Simulation summary

Q: What does DD-RSH-CAM give for Nb vacancy in SrBi2Nb2O9 (Cmc21)?
A: The transition level above valence band (+1/0) is 1.44 eV, the transition level below conduction band (+1/0) is 2.90 eV, the transition level above valence band (0/-1) is 1.72 eV, the transition level below conduction band (0/-1) is 2.62 eV, the transition level above valence band (-1/-2) is 2.38 eV and the transition level below conduction band (-1/-2) is 1.96 eV.

Task: estimate the HSE result for a Ca self-interstitial (Ca_i) in tetragonal Ca3Al2O6 (tricalcium aluminate) (I4/mmm) (remark: further charges may be stable).
Answer: transition level above valence band (+2/+1) 3.35 eV, transition level below conduction band (+2/+1) 0.85 eV, transition level above valence band (+1/0) 3.69 eV and transition level below conduction band (+1/0) 0.52 eV

Q: What does PBE0 give for the O-Mg pair (O_N–Mg_B) in zinc-blende boron nitride (remark: at or just beyond a band edge in HSE06)?
A: The transition level above valence band (0/-2) is 6.31 eV and the transition level below conduction band (0/-2) is 0.25 eV.

Q: What does r2SCAN with HSE06 band edges give for a Mg self-interstitial (Mg_i) in hexagonal LiMg4Os2H13 (P6_3/mmc) (remark: further charges may be stable)?
A: The transition level above valence band (+2/0) is 3.78 eV and the transition level below conduction band (+2/0) is 0.81 eV.